Relaxed structures from a DFT study of the reaction NH2* → NH* + H* (decomposition of an adsorbed fragment; the group's H moves to a surface Ge atom that is two bonds from its site, and its N atom bonds to a surface Ge atom that is bonded to its site) at the two atoms of one dimer (Si-NH2 and Si-H) on otherwise clean Si0.5Ge0.5(001)-2×1, strained to the lattice of Si (−2.0%)

They can include metastable forms and reference structures, such as a clean host or a free molecule. Learned potentials proposed many of the starting structures, and made any amorphous part.

A slab (Ge55H35NSi57), relaxed in r2SCAN+rVV10 with the first 64 atoms held:
148
Lattice="15.3748 0 0 0 15.3748 0 0 0 25" pbc="T T F"
H 1.922 0.803 6.033
H 5.766 0.766 6
H 9.609 0.803 6.033
H 13.453 0.766 6
H 1.922 3.04 6.033
H 9.609 3.04 6.033
H 5.766 3.078 6
H 13.453 3.078 6
H 1.922 4.647 6.033
H 5.766 4.647 6.033
H 9.609 4.61 6
H 13.453 4.61 6
H 1.922 6.884 6.033
H 5.766 6.884 6.033
H 9.609 6.921 6
H 13.453 6.921 6
H 1.922 8.453 6
H 5.766 8.453 6
H 9.609 8.453 6
H 13.453 8.491 6.033
H 13.453 10.728 6.033
H 1.922 10.765 6
H 5.766 10.765 6
H 9.609 10.765 6
H 1.922 12.335 6.033
H 5.766 12.335 6.033
H 9.609 12.297 6
H 13.453 12.335 6.033
H 1.922 14.571 6.033
H 5.766 14.571 6.033
H 9.609 14.609 6
H 13.453 14.571 6.033
Si 1.922 1.922 7.018
Ge 5.766 1.922 7.018
Si 9.609 1.922 7.018
Ge 13.453 1.922 7.018
Si 1.922 5.766 7.018
Si 5.766 5.766 7.018
Ge 9.609 5.766 7.018
Ge 13.453 5.766 7.018
Ge 1.922 9.609 7.018
Ge 5.766 9.609 7.018
Ge 9.609 9.609 7.018
Si 13.453 9.609 7.018
Si 1.922 13.453 7.018
Si 5.766 13.453 7.018
Ge 9.609 13.453 7.018
Si 13.453 13.453 7.018
Si 0 1.922 8.424
Ge 3.844 1.922 8.424
Si 7.687 1.922 8.424
Ge 11.531 1.922 8.424
Ge 0 5.766 8.424
Si 3.844 5.766 8.424
Ge 7.687 5.766 8.424
Ge 11.531 5.766 8.424
Ge 0 9.609 8.424
Si 3.844 9.609 8.424
Si 7.687 9.609 8.424
Si 11.531 9.609 8.424
Ge 0 13.453 8.424
Ge 3.844 13.453 8.424
Si 7.687 13.453 8.424
Si 11.531 13.453 8.424
Si 7.667 0 9.79
Si 15.32 0.03 9.814
Ge 7.676 3.816 9.835
Si 11.599 3.845 9.832
Ge 15.328 3.814 9.843
Si 3.892 3.866 9.786
Ge 3.824 7.69 9.819
Ge 7.658 7.715 9.842
Ge 11.543 7.718 9.842
Si 15.344 7.688 9.825
Ge 3.879 11.503 9.833
Si 7.702 11.527 9.773
Si 11.558 11.53 9.78
Si 15.365 11.532 9.814
Ge 3.832 0 9.872
Ge 11.546 15.342 9.863
Si 1.85 0.035 11.15
Ge 1.977 3.811 11.14
Si 1.867 7.72 11.145
Si 1.907 11.511 11.117
Si 9.624 11.521 11.092
Ge 9.662 3.815 11.175
Si 9.596 7.724 11.164
Si 9.556 15.348 11.156
Si 13.467 0.004 11.3
Ge 5.748 3.841 11.311
Si 13.442 3.828 11.311
Ge 5.732 7.696 11.336
Ge 13.476 7.709 11.323
Ge 5.838 11.529 11.29
Ge 13.468 11.541 11.274
Ge 5.788 15.367 11.316
Si 1.923 1.901 12.533
Si 9.597 1.867 12.52
Ge 1.919 5.785 12.526
Ge 9.656 5.804 12.535
Si 1.903 9.633 12.478
Si 9.644 9.634 12.467
Ge 1.908 13.449 12.483
Si 9.589 13.412 12.464
Si 13.441 1.917 12.687
Si 13.479 9.636 12.746
Si 13.497 13.478 12.704
Ge 5.72 1.92 12.811
Ge 13.479 5.739 12.786
Ge 5.761 5.763 12.809
Ge 5.75 9.627 12.811
Ge 5.794 13.437 12.812
Si 0.09 9.527 14.011
Si 7.84 9.625 14.005
Si 3.679 9.726 14.045
Ge 11.455 9.679 14.029
Ge 11.472 13.32 13.986
Ge 0.035 1.847 14.051
Ge 7.788 1.78 14.117
Si 3.693 2.015 14.09
Ge 11.471 2.056 14.059
Si 0.098 5.888 14.107
Si 3.741 13.291 14.07
Si 0.054 13.547 14.058
Si 7.84 13.547 14.078
Ge 3.758 5.649 14.203
Ge 11.46 5.72 14.158
Ge 7.792 5.883 14.152
Si 2.802 7.713 14.811
Si 0.944 11.54 14.784
Si 8.784 11.58 14.827
Si 0.953 3.871 14.851
Ge 2.859 15.326 14.883
Ge 10.55 15.359 14.87
Ge 8.771 3.827 14.969
Si 10.91 7.736 15.293
Si 8.524 7.835 15.368
Si 0.578 7.741 15.51
Si 11.065 3.846 15.641
Si 8.264 15.306 15.616
Ge 3.22 11.508 15.668
Ge 11.055 11.525 15.683
Ge 0.478 15.346 15.688
Ge 3.215 3.763 15.753
H 11.43 7.811 16.692
N 7.963 8.052 16.981
H 6.992 8.262 17.157
H 8.344 7.482 17.722

A slab (Ge55H35NSi57), relaxed in r2SCAN+rVV10 with the first 64 atoms held:
148
Lattice="15.3748 0 0 0 15.3748 0 0 0 25" pbc="T T F"
H 1.922 0.803 6.033
H 5.766 0.766 6
H 9.609 0.803 6.033
H 13.453 0.766 6
H 1.922 3.04 6.033
H 9.609 3.04 6.033
H 5.766 3.078 6
H 13.453 3.078 6
H 1.922 4.647 6.033
H 5.766 4.647 6.033
H 9.609 4.61 6
H 13.453 4.61 6
H 1.922 6.884 6.033
H 5.766 6.884 6.033
H 9.609 6.921 6
H 13.453 6.921 6
H 1.922 8.453 6
H 5.766 8.453 6
H 9.609 8.453 6
H 13.453 8.491 6.033
H 13.453 10.728 6.033
H 1.922 10.765 6
H 5.766 10.765 6
H 9.609 10.765 6
H 1.922 12.335 6.033
H 5.766 12.335 6.033
H 9.609 12.297 6
H 13.453 12.335 6.033
H 1.922 14.571 6.033
H 5.766 14.571 6.033
H 9.609 14.609 6
H 13.453 14.571 6.033
Si 1.922 1.922 7.018
Ge 5.766 1.922 7.018
Si 9.609 1.922 7.018
Ge 13.453 1.922 7.018
Si 1.922 5.766 7.018
Si 5.766 5.766 7.018
Ge 9.609 5.766 7.018
Ge 13.453 5.766 7.018
Ge 1.922 9.609 7.018
Ge 5.766 9.609 7.018
Ge 9.609 9.609 7.018
Si 13.453 9.609 7.018
Si 1.922 13.453 7.018
Si 5.766 13.453 7.018
Ge 9.609 13.453 7.018
Si 13.453 13.453 7.018
Si 0 1.922 8.424
Ge 3.844 1.922 8.424
Si 7.687 1.922 8.424
Ge 11.531 1.922 8.424
Ge 0 5.766 8.424
Si 3.844 5.766 8.424
Ge 7.687 5.766 8.424
Ge 11.531 5.766 8.424
Ge 0 9.609 8.424
Si 3.844 9.609 8.424
Si 7.687 9.609 8.424
Si 11.531 9.609 8.424
Ge 0 13.453 8.424
Ge 3.844 13.453 8.424
Si 7.687 13.453 8.424
Si 11.531 13.453 8.424
Si 7.694 0.002 9.778
Si 15.345 0.028 9.806
Ge 7.629 3.819 9.843
Si 11.561 3.84 9.829
Ge 15.292 3.813 9.838
Si 3.851 3.87 9.787
Si 0.02 7.687 9.82
Ge 3.886 7.689 9.817
Ge 7.7 7.712 9.844
Ge 11.587 7.716 9.843
Ge 3.842 11.502 9.837
Si 7.669 11.529 9.789
Si 11.524 11.531 9.777
Si 15.338 11.533 9.821
Ge 3.873 0 9.868
Ge 11.581 15.343 9.864
Si 1.886 0.031 11.122
Ge 1.924 3.816 11.143
Si 1.932 7.721 11.129
Si 1.868 11.512 11.133
Si 9.598 11.524 11.105
Si 9.586 15.358 11.14
Ge 9.62 3.802 11.174
Si 9.65 7.714 11.168
Si 13.398 3.813 11.3
Ge 5.686 3.856 11.324
Ge 13.535 7.705 11.318
Ge 5.783 11.521 11.308
Ge 13.419 11.545 11.268
Ge 5.836 15.373 11.312
Si 13.511 15.372 11.306
Ge 5.791 7.702 11.353
Si 1.924 1.887 12.508
Si 9.588 1.858 12.527
Ge 1.928 5.798 12.521
Ge 9.604 5.785 12.539
Si 1.91 9.618 12.477
Si 9.578 9.626 12.471
Si 9.572 13.438 12.457
Ge 1.897 13.469 12.48
Si 13.433 1.911 12.689
Si 13.507 9.637 12.731
Si 13.48 13.469 12.717
Ge 5.708 1.921 12.805
Ge 13.52 5.725 12.767
Ge 5.792 5.77 12.837
Ge 5.776 9.626 12.848
Ge 5.77 13.448 12.813
Ge 11.455 1.828 14.048
Ge 0.044 2.041 14.025
Si 3.684 9.513 14.048
Ge 11.472 9.557 13.987
Si 0.107 9.707 14.012
Si 0.048 13.277 14.045
Ge 11.447 13.624 13.999
Si 3.674 1.784 14.071
Ge 7.764 2.004 14.136
Si 0.122 5.633 14.123
Ge 11.506 5.818 14.136
Si 7.856 9.694 14.061
Si 7.823 13.327 14.059
Si 3.72 13.618 14.082
Ge 7.825 5.725 14.183
Ge 3.764 5.946 14.182
Si 0.965 7.689 14.8
Ge 2.813 11.568 14.848
Si 8.696 15.334 14.836
Ge 2.819 3.846 14.913
Si 10.522 3.826 14.873
Ge 10.499 11.581 14.864
Ge 0.911 15.318 14.898
Si 10.753 7.731 15.328
Si 8.332 7.766 15.315
Si 0.514 11.491 15.534
Si 0.518 3.831 15.608
Si 3.16 7.799 15.606
Si 8.218 11.523 15.555
Ge 3.286 0.008 15.718
Ge 10.977 0.006 15.709
Ge 8.279 3.831 15.78
H 11.359 7.804 16.69
N 7.55 7.839 16.845
H 7.529 8.704 17.364
H 7.534 7.038 17.458

A slab (Ge55H35NSi57), relaxed in r2SCAN+rVV10 with the first 64 atoms held:
148
Lattice="15.3748 0 0 0 15.3748 0 0 0 25" pbc="T T F"
H 1.922 0.803 6.033
H 5.766 0.766 6
H 9.609 0.803 6.033
H 13.453 0.766 6
H 1.922 3.04 6.033
H 9.609 3.04 6.033
H 5.766 3.078 6
H 13.453 3.078 6
H 1.922 4.647 6.033
H 5.766 4.647 6.033
H 9.609 4.61 6
H 13.453 4.61 6
H 1.922 6.884 6.033
H 5.766 6.884 6.033
H 9.609 6.921 6
H 13.453 6.921 6
H 1.922 8.453 6
H 5.766 8.453 6
H 9.609 8.453 6
H 13.453 8.491 6.033
H 13.453 10.728 6.033
H 1.922 10.765 6
H 5.766 10.765 6
H 9.609 10.765 6
H 1.922 12.335 6.033
H 5.766 12.335 6.033
H 9.609 12.297 6
H 13.453 12.335 6.033
H 1.922 14.571 6.033
H 5.766 14.571 6.033
H 9.609 14.609 6
H 13.453 14.571 6.033
Si 1.922 1.922 7.018
Ge 5.766 1.922 7.018
Si 9.609 1.922 7.018
Ge 13.453 1.922 7.018
Si 1.922 5.766 7.018
Si 5.766 5.766 7.018
Ge 9.609 5.766 7.018
Ge 13.453 5.766 7.018
Ge 1.922 9.609 7.018
Ge 5.766 9.609 7.018
Ge 9.609 9.609 7.018
Si 13.453 9.609 7.018
Si 1.922 13.453 7.018
Si 5.766 13.453 7.018
Ge 9.609 13.453 7.018
Si 13.453 13.453 7.018
Si 0 1.922 8.424
Ge 3.844 1.922 8.424
Si 7.687 1.922 8.424
Ge 11.531 1.922 8.424
Ge 0 5.766 8.424
Si 3.844 5.766 8.424
Ge 7.687 5.766 8.424
Ge 11.531 5.766 8.424
Ge 0 9.609 8.424
Si 3.844 9.609 8.424
Si 7.687 9.609 8.424
Si 11.531 9.609 8.424
Ge 0 13.453 8.424
Ge 3.844 13.453 8.424
Si 7.687 13.453 8.424
Si 11.531 13.453 8.424
Si 7.666 0 9.79
Si 15.318 0.029 9.814
Ge 7.677 3.816 9.835
Si 11.599 3.846 9.833
Ge 15.329 3.815 9.844
Si 3.894 3.867 9.787
Ge 3.826 7.688 9.818
Ge 7.658 7.715 9.842
Ge 11.544 7.718 9.841
Si 15.343 7.686 9.824
Ge 3.879 11.504 9.834
Si 7.703 11.527 9.772
Si 11.56 11.531 9.78
Si 15.366 11.533 9.815
Ge 3.832 -0.001 9.872
Ge 11.545 15.342 9.863
Si 1.848 0.03 11.147
Ge 1.978 3.813 11.143
Si 1.868 7.717 11.142
Si 1.908 11.513 11.117
Si 9.625 11.52 11.091
Ge 9.663 3.814 11.177
Si 9.596 7.722 11.163
Si 9.554 15.346 11.156
Si 13.466 0.007 11.301
Ge 5.749 3.84 11.312
Si 13.443 3.831 11.311
Ge 5.733 7.695 11.336
Ge 13.476 7.711 11.324
Ge 5.839 11.528 11.29
Ge 13.47 11.543 11.274
Ge 5.788 15.367 11.317
Si 1.923 1.896 12.526
Si 9.598 1.865 12.521
Ge 1.919 5.787 12.533
Ge 9.657 5.803 12.538
Si 1.906 9.63 12.467
Si 9.649 9.633 12.464
Ge 1.907 13.448 12.491
Si 9.591 13.41 12.465
Si 13.441 1.921 12.688
Si 13.483 9.64 12.746
Si 13.498 13.481 12.706
Ge 5.721 1.919 12.812
Ge 13.48 5.741 12.788
Ge 5.764 5.762 12.81
Ge 5.755 9.625 12.809
Ge 5.795 13.435 12.814
Ge 0.04 1.863 14.044
Si 0.1 9.543 14.001
Si 7.845 9.629 14.001
Si 3.678 9.71 14.034
Ge 11.46 9.68 14.028
Ge 11.473 13.322 13.987
Ge 7.789 1.782 14.117
Si 3.689 2 14.083
Ge 11.473 2.058 14.06
Si 0.095 5.906 14.116
Si 3.744 13.28 14.076
Si 0.05 13.565 14.068
Si 7.839 13.554 14.082
Ge 3.764 5.636 14.211
Ge 11.461 5.72 14.159
Ge 7.792 5.889 14.158
Si 2.803 7.699 14.807
Si 0.947 11.559 14.781
Si 8.785 11.585 14.824
Si 0.952 3.888 14.851
Ge 2.854 15.314 14.883
Ge 10.552 15.361 14.872
Ge 8.772 3.831 14.964
Si 10.915 7.738 15.292
Si 8.53 7.842 15.37
Si 0.579 7.761 15.513
Si 11.063 3.846 15.642
Si 8.267 15.311 15.618
Ge 3.213 3.747 15.749
Ge 3.221 11.492 15.661
Ge 11.056 11.525 15.682
Ge 0.474 15.366 15.69
H 11.432 7.814 16.692
N 7.981 8.063 16.986
H 7.013 8.268 17.182
H 8.393 7.524 17.733

A slab (Ge55H37NSi57), relaxed in r2SCAN+rVV10 with the first 64 atoms held:
150
Lattice="15.3748 0 0 0 15.3748 0 0 0 25" pbc="T T F"
H 1.922 0.803 6.033
H 5.766 0.766 6
H 9.609 0.803 6.033
H 13.453 0.766 6
H 1.922 3.04 6.033
H 9.609 3.04 6.033
H 5.766 3.078 6
H 13.453 3.078 6
H 1.922 4.647 6.033
H 5.766 4.647 6.033
H 9.609 4.61 6
H 13.453 4.61 6
H 1.922 6.884 6.033
H 5.766 6.884 6.033
H 9.609 6.921 6
H 13.453 6.921 6
H 1.922 8.453 6
H 5.766 8.453 6
H 9.609 8.453 6
H 13.453 8.491 6.033
H 13.453 10.728 6.033
H 1.922 10.765 6
H 5.766 10.765 6
H 9.609 10.765 6
H 1.922 12.335 6.033
H 5.766 12.335 6.033
H 9.609 12.297 6
H 13.453 12.335 6.033
H 1.922 14.571 6.033
H 5.766 14.571 6.033
H 9.609 14.609 6
H 13.453 14.571 6.033
Si 1.922 1.922 7.018
Ge 5.766 1.922 7.018
Si 9.609 1.922 7.018
Ge 13.453 1.922 7.018
Si 1.922 5.766 7.018
Si 5.766 5.766 7.018
Ge 9.609 5.766 7.018
Ge 13.453 5.766 7.018
Ge 1.922 9.609 7.018
Ge 5.766 9.609 7.018
Ge 9.609 9.609 7.018
Si 13.453 9.609 7.018
Si 1.922 13.453 7.018
Si 5.766 13.453 7.018
Ge 9.609 13.453 7.018
Si 13.453 13.453 7.018
Si 0 1.922 8.424
Ge 3.844 1.922 8.424
Si 7.687 1.922 8.424
Ge 11.531 1.922 8.424
Ge 0 5.766 8.424
Si 3.844 5.766 8.424
Ge 7.687 5.766 8.424
Ge 11.531 5.766 8.424
Ge 0 9.609 8.424
Si 3.844 9.609 8.424
Si 7.687 9.609 8.424
Si 11.531 9.609 8.424
Ge 0 13.453 8.424
Ge 3.844 13.453 8.424
Si 7.687 13.453 8.424
Si 11.531 13.453 8.424
Si 7.668 -0.001 9.788
Si 15.326 0.028 9.808
Ge 7.663 3.82 9.836
Ge 15.311 3.817 9.847
Si 3.869 3.861 9.776
Si 11.567 3.854 9.844
Ge 3.835 7.688 9.823
Ge 11.543 7.715 9.844
Si 15.348 7.685 9.822
Si 0.004 11.535 9.813
Ge 3.893 11.502 9.836
Si 7.713 11.527 9.776
Si 11.572 11.535 9.774
Ge 7.666 7.712 9.851
Ge 11.553 15.341 9.854
Ge 3.834 15.371 9.869
Si 1.851 0.026 11.146
Ge 1.96 3.816 11.143
Si 1.871 7.717 11.141
Si 1.921 11.511 11.118
Si 9.645 11.538 11.087
Si 9.567 15.367 11.143
Ge 9.629 3.873 11.209
Si 9.605 7.734 11.181
Si 13.475 0.007 11.286
Ge 5.716 3.803 11.287
Si 13.416 3.842 11.312
Ge 13.48 7.715 11.319
Ge 5.853 11.501 11.299
Ge 13.483 11.553 11.266
Ge 5.786 15.351 11.312
Ge 5.741 7.677 11.35
Si 1.917 1.895 12.518
Si 9.566 1.888 12.49
Ge 1.888 5.789 12.538
Si 1.931 9.628 12.466
Si 9.693 9.656 12.458
Ge 1.915 13.446 12.495
Si 9.601 13.434 12.461
Ge 9.581 5.865 12.615
Si 13.448 1.92 12.665
Si 13.514 9.65 12.726
Si 13.509 13.492 12.7
Ge 5.718 1.892 12.809
Ge 5.699 5.709 12.78
Ge 13.451 5.753 12.797
Ge 5.787 9.601 12.837
Ge 5.797 13.418 12.808
Ge 0.037 1.873 14.033
Ge 11.457 1.98 13.988
Si 0.121 9.555 13.988
Si 3.695 9.689 14.04
Si 7.909 9.657 13.989
Ge 11.509 9.71 14.013
Ge 11.489 13.338 13.989
Ge 7.803 1.728 14.079
Si 3.682 1.983 14.071
Ge 7.695 5.595 14.143
Si 0.067 5.925 14.128
Si 3.753 13.265 14.084
Si 7.843 13.545 14.07
Si 0.054 13.577 14.072
Ge 3.734 5.618 14.214
Ge 11.426 5.83 14.179
Si 0.94 3.903 14.842
Si 2.799 7.686 14.815
Si 0.96 11.572 14.776
Si 8.827 11.608 14.777
Ge 2.853 15.298 14.88
Ge 10.491 15.333 14.877
Si 10.829 3.833 15.337
Ge 8.417 3.657 15.37
Si 10.973 7.842 15.371
Si 0.572 7.779 15.518
N 7.591 6.812 15.559
Si 8.212 15.286 15.617
Ge 0.473 0.005 15.688
Ge 3.196 3.726 15.746
Si 8.622 8.178 15.677
Ge 3.23 11.475 15.663
Ge 11.084 11.545 15.672
H 7.332 6.346 16.42
H 11.425 3.722 16.699
H 11.702 7.9 16.674
H 7.84 3.717 16.795
H 8.414 8.812 17.012

A slab (Ge55H35NSi57), relaxed in r2SCAN+rVV10 with the first 64 atoms held:
148
Lattice="15.3748 0 0 0 15.3748 0 0 0 25" pbc="T T F"
H 1.922 0.803 6.033
H 5.766 0.766 6
H 9.609 0.803 6.033
H 13.453 0.766 6
H 1.922 3.04 6.033
H 9.609 3.04 6.033
H 5.766 3.078 6
H 13.453 3.078 6
H 1.922 4.647 6.033
H 5.766 4.647 6.033
H 9.609 4.61 6
H 13.453 4.61 6
H 1.922 6.884 6.033
H 5.766 6.884 6.033
H 9.609 6.921 6
H 13.453 6.921 6
H 1.922 8.453 6
H 5.766 8.453 6
H 9.609 8.453 6
H 13.453 8.491 6.033
H 13.453 10.728 6.033
H 1.922 10.765 6
H 5.766 10.765 6
H 9.609 10.765 6
H 1.922 12.335 6.033
H 5.766 12.335 6.033
H 9.609 12.297 6
H 13.453 12.335 6.033
H 1.922 14.571 6.033
H 5.766 14.571 6.033
H 9.609 14.609 6
H 13.453 14.571 6.033
Si 1.922 1.922 7.018
Ge 5.766 1.922 7.018
Si 9.609 1.922 7.018
Ge 13.453 1.922 7.018
Si 1.922 5.766 7.018
Si 5.766 5.766 7.018
Ge 9.609 5.766 7.018
Ge 13.453 5.766 7.018
Ge 1.922 9.609 7.018
Ge 5.766 9.609 7.018
Ge 9.609 9.609 7.018
Si 13.453 9.609 7.018
Si 1.922 13.453 7.018
Si 5.766 13.453 7.018
Ge 9.609 13.453 7.018
Si 13.453 13.453 7.018
Si 0 1.922 8.424
Ge 3.844 1.922 8.424
Si 7.687 1.922 8.424
Ge 11.531 1.922 8.424
Ge 0 5.766 8.424
Si 3.844 5.766 8.424
Ge 7.687 5.766 8.424
Ge 11.531 5.766 8.424
Ge 0 9.609 8.424
Si 3.844 9.609 8.424
Si 7.687 9.609 8.424
Si 11.531 9.609 8.424
Ge 0 13.453 8.424
Ge 3.844 13.453 8.424
Si 7.687 13.453 8.424
Si 11.531 13.453 8.424
Si 7.667 -0.001 9.788
Si 15.325 0.027 9.808
Ge 7.667 3.82 9.84
Ge 15.316 3.817 9.844
Si 3.873 3.862 9.779
Si 11.568 3.854 9.845
Ge 3.831 7.687 9.82
Ge 11.541 7.715 9.846
Si 15.347 7.685 9.822
Si 0.004 11.535 9.812
Ge 3.891 11.502 9.835
Si 7.712 11.528 9.775
Si 11.574 11.536 9.772
Ge 7.666 7.711 9.851
Ge 11.55 15.341 9.855
Ge 3.832 15.371 9.868
Si 1.851 0.026 11.146
Ge 1.963 3.815 11.143
Si 1.87 7.716 11.141
Si 1.92 11.511 11.118
Si 9.646 11.542 11.081
Si 9.564 15.365 11.144
Ge 9.633 3.874 11.218
Si 9.604 7.734 11.187
Si 13.473 0.003 11.286
Ge 5.721 3.808 11.294
Si 13.421 3.837 11.306
Ge 5.737 7.677 11.344
Ge 13.478 7.716 11.32
Ge 5.851 11.504 11.297
Ge 13.483 11.552 11.265
Ge 5.784 15.352 11.31
Si 1.917 1.894 12.518
Si 9.56 1.886 12.495
Ge 1.891 5.789 12.537
Si 1.927 9.628 12.466
Si 9.69 9.662 12.453
Ge 1.914 13.446 12.495
Si 9.6 13.431 12.46
Ge 9.577 5.864 12.628
Si 13.452 1.918 12.663
Si 13.511 9.651 12.728
Si 13.507 13.489 12.701
Ge 5.715 1.893 12.81
Ge 5.697 5.719 12.787
Ge 13.463 5.746 12.789
Ge 5.775 9.6 12.827
Ge 5.794 13.42 12.807
Ge 0.038 1.871 14.034
Ge 11.465 1.989 13.991
Si 0.118 9.555 13.989
Si 7.895 9.64 13.975
Si 3.691 9.689 14.04
Ge 11.502 9.722 14.013
Ge 11.485 13.336 13.987
Ge 7.796 1.718 14.082
Si 3.68 1.983 14.073
Si 0.071 5.924 14.127
Si 3.752 13.265 14.084
Si 7.841 13.539 14.066
Si 0.053 13.577 14.072
Ge 3.731 5.619 14.218
Ge 7.688 5.605 14.161
Ge 11.447 5.826 14.178
Si 0.939 3.901 14.843
Si 2.793 7.687 14.816
Si 0.958 11.571 14.778
Si 8.812 11.593 14.777
Ge 2.854 15.297 14.883
Ge 10.495 15.336 14.867
Si 10.829 3.834 15.324
Ge 8.417 3.65 15.372
Si 10.997 7.843 15.369
Si 0.566 7.779 15.52
N 7.607 6.811 15.61
Si 8.657 8.172 15.623
Si 8.216 15.276 15.617
Ge 0.472 0.003 15.689
Ge 3.194 3.726 15.748
Ge 3.228 11.476 15.664
Ge 11.069 11.547 15.677
H 7.53 6.287 16.475
H 11.723 7.905 16.67
H 7.839 3.712 16.796

A slab (Ge55H35NSi57), relaxed in r2SCAN+rVV10 with the first 64 atoms held:
148
Lattice="15.3748 0 0 0 15.3748 0 0 0 25" pbc="T T F"
H 1.922 0.803 6.033
H 5.766 0.766 6
H 9.609 0.803 6.033
H 13.453 0.766 6
H 1.922 3.04 6.033
H 9.609 3.04 6.033
H 5.766 3.078 6
H 13.453 3.078 6
H 1.922 4.647 6.033
H 5.766 4.647 6.033
H 9.609 4.61 6
H 13.453 4.61 6
H 1.922 6.884 6.033
H 5.766 6.884 6.033
H 9.609 6.921 6
H 13.453 6.921 6
H 1.922 8.453 6
H 5.766 8.453 6
H 9.609 8.453 6
H 13.453 8.491 6.033
H 13.453 10.728 6.033
H 1.922 10.765 6
H 5.766 10.765 6
H 9.609 10.765 6
H 1.922 12.335 6.033
H 5.766 12.335 6.033
H 9.609 12.297 6
H 13.453 12.335 6.033
H 1.922 14.571 6.033
H 5.766 14.571 6.033
H 9.609 14.609 6
H 13.453 14.571 6.033
Si 1.922 1.922 7.018
Ge 5.766 1.922 7.018
Si 9.609 1.922 7.018
Ge 13.453 1.922 7.018
Si 1.922 5.766 7.018
Si 5.766 5.766 7.018
Ge 9.609 5.766 7.018
Ge 13.453 5.766 7.018
Ge 1.922 9.609 7.018
Ge 5.766 9.609 7.018
Ge 9.609 9.609 7.018
Si 13.453 9.609 7.018
Si 1.922 13.453 7.018
Si 5.766 13.453 7.018
Ge 9.609 13.453 7.018
Si 13.453 13.453 7.018
Si 0 1.922 8.424
Ge 3.844 1.922 8.424
Si 7.687 1.922 8.424
Ge 11.531 1.922 8.424
Ge 0 5.766 8.424
Si 3.844 5.766 8.424
Ge 7.687 5.766 8.424
Ge 11.531 5.766 8.424
Ge 0 9.609 8.424
Si 3.844 9.609 8.424
Si 7.687 9.609 8.424
Si 11.531 9.609 8.424
Ge 0 13.453 8.424
Ge 3.844 13.453 8.424
Si 7.687 13.453 8.424
Si 11.531 13.453 8.424
Si 7.679 0.002 9.787
Si 15.32 0.027 9.813
Ge 7.669 3.82 9.841
Si 11.578 3.847 9.847
Ge 15.322 3.811 9.845
Si 3.885 3.865 9.782
Ge 3.834 7.686 9.819
Ge 7.668 7.713 9.844
Ge 11.548 7.719 9.844
Si 15.353 7.686 9.816
Ge 3.858 11.507 9.818
Si 7.713 11.523 9.779
Si 11.552 11.527 9.786
Si 15.361 11.538 9.808
Ge 3.837 0 9.878
Ge 11.558 15.344 9.861
Si 1.849 0.031 11.149
Ge 1.973 3.809 11.14
Si 1.874 7.714 11.138
Si 1.897 11.517 11.112
Si 9.627 11.509 11.128
Ge 9.636 3.81 11.212
Si 9.601 7.715 11.179
Ge 5.817 11.542 11.249
Si 9.568 15.369 11.151
Ge 5.806 0.012 11.312
Si 13.477 0.005 11.306
Ge 5.73 3.829 11.306
Si 13.433 3.807 11.308
Ge 5.746 7.683 11.337
Ge 13.489 7.71 11.311
Ge 13.469 11.572 11.265
Si 1.929 1.897 12.53
Ge 1.922 5.785 12.528
Si 1.901 9.632 12.452
Si 9.667 9.594 12.524
Ge 1.901 13.446 12.492
Si 9.649 13.433 12.451
Si 9.626 1.859 12.558
Ge 9.653 5.825 12.583
Si 13.421 1.909 12.703
Si 13.517 9.659 12.698
Si 13.469 13.487 12.729
Ge 5.754 1.916 12.828
Ge 5.772 5.748 12.807
Ge 13.498 5.728 12.754
Ge 5.699 9.651 12.756
Ge 5.765 13.438 12.777
Ge 0.036 1.861 14.037
Si 0.106 9.549 13.987
Ge 11.543 9.641 14.026
Si 3.658 9.718 14.024
Si 7.743 9.717 13.994
Si 7.824 13.466 14.02
Ge 11.439 13.491 14.036
Ge 11.453 1.855 14.071
Si 3.706 2.002 14.079
Ge 11.502 5.702 14.14
Si 0.097 5.9 14.106
Si 3.737 13.281 14.075
Si 0.039 13.572 14.068
Ge 7.808 2.046 14.172
Ge 3.771 5.628 14.207
Ge 7.784 5.561 14.191
Si 8.824 0.025 14.839
Si 0.954 3.881 14.844
Si 2.806 7.693 14.793
Si 0.945 11.569 14.774
Si 8.89 11.579 14.827
Ge 2.862 15.322 14.883
Si 8.307 7.705 14.963
Si 10.839 3.769 15.35
Si 11.337 7.7 15.385
Si 0.58 7.762 15.499
Ge 11.142 11.544 15.61
Ge 3.217 3.745 15.747
Ge 3.219 11.492 15.663
Ge 11.081 15.336 15.675
Ge 0.481 15.371 15.686
Ge 8.383 3.798 15.866
N 9.669 7.885 15.98
H 9.619 8.755 16.513
H 11.587 3.748 16.645
H 12.245 7.753 16.565
